Calculated properties

At the LAK on r²SCAN geometries level, an O atom (bonded to 2 In and 1 Ga at 1.88 to 2.10 Å) in non-crystalline In–Ga–Zn oxide with [In]:[Ga]:[Zn] = 1:1:2 (pristine structure from quench run 8) (remark: such values missed their lab check; a learned potential made the glass) shows a quadrupole coupling C_Q of ¹⁷O of 3.59 MHz.

According to r²SCAN with semicore states, an O atom (bonded to 1 In and 2 Ga at 1.83 to 2.17 Å) (the lower in coupling of 2 such) in amorphous In-Ga-Zn oxide (In:Ga:Zn = 1:2:1) (defect-free, quenched sample 5) (remark: such values missed their lab check; a learned potential made the glass) has a quadrupole coupling C_Q of ¹⁷O of 5.35 MHz.